Calculated properties

Crystal & Symmetry & Theory & Fermi-level density of states g(E$_{F}$) in the presence of SOC [per eV per atom] \\
\hline
LaSbY & P4/nmm & r2SCAN+rVV10 & 0.75 \\
Fe4Pt5Ga & P4/mmm & r²SCAN & 0.52 \\
BiSeTe$_{2}$Y$_{4}$ & P2/m & r2SCAN+rVV10 & 0.43 \\
MgAg2Au3 & Cmmm & r²SCAN & 0.27 \\